First-principles data

Calculations on an O atom (bonded to 2 Ga and 1 Zn; 2.34 Å from the defect) at an O vacancy (charge +2; the missing O was bonded to 3 Ga; nearest metals Ga at 2.1 Å, Ga at 2.1 Å, Ga at 2.6 Å, Ga at 2.8 Å and Zn at 2.9 Å) in amorphous GaZnO_x (Ga/Zn = 2/1) with LAK on r2SCAN geometries (remark: such values missed their lab check; a learned potential made the glass) yield a C_Q(¹⁷O) of 5.29 MHz.